| compound | space group | functional | energy to give off solid Se [eV per Se atom] | mass that the first step gives off as Se [%] |
|---|---|---|---|---|
| BaCuScSe3 | Cmcm | DFT-r2SCAN | 1.17 | 8.2 |
| InSiSe3 | C2/m | r2SCAN+rVV10 | 0.89 | 41.6 |
| NaTaSe2 | P63/mmc | DFT-r2SCAN | 1.66 | 32.7 |